The initial uptake of MoCl5 with no inhibitor on bare C54-TiSi2(001) versus amorphous SiO2 with 4.1 OH per nm² (precursor at 10 Pa) was studied in transition-state theory on r2SCAN+rVV10 (no better than guessing on published processes) (remark: this method missed its lab check on sticking probabilities; first steps on ideal surfaces, not a film's selectivity; one patch of a glass that a learned potential made; the slab has a lower form; this approach missed its lab check on selectivity; uptake on SiO2 may be too low; uptake on TiSi2(001) may be too high), where its log₁₀ of the uptake-rate ratio of TiSi2(001) to SiO2 at 250 °C equals 1.0, its log₁₀ of the uptake-rate ratio of TiSi2(001) to SiO2 at 400 °C equals 1.8 and its log₁₀ of the uptake-rate ratio of TiSi2(001) to SiO2 at 550 °C equals 2.2.